DFT results

We ran transition-state theory on HSE06-D3(BJ)//r2SCAN+rVV10 on HfCl4 adsorbed on rutile SnO2(110) terminated by 4.7 terminal and 4.7 bridging OH groups per nm² (lateral cell area 1.29 nm², under 10 Pa of gas) (remark: not checked against measurements; sensitive to the slab's thickness) and found that its log10(equilibrium coverage) of the molecularly adsorbed species at 250 °C, as a fraction of sites and with reactions neglected is 0.0.